DFT results

We ran DFT-HSE06 on the sulfur-sulfur pair (S_{P}–S_{P}) in GaP (charge +1, spin 1/2, about C2v symmetry, nucleus: S with 4 Ga at 2.38 to 2.53 Å, part of the defect, 2.53 Å from the atom with the most spin, mean of 2 alike) (remark: this charge is never the stable one; the isotropic part lacks core polarization) and found that its ³³S principal hyperfine coupling constant of smallest magnitude is 113 MHz, its ³³S A-tensor eigenvalue with the middle absolute value is 114 MHz and its ³³S A-tensor eigenvalue with the largest absolute value is 132 MHz.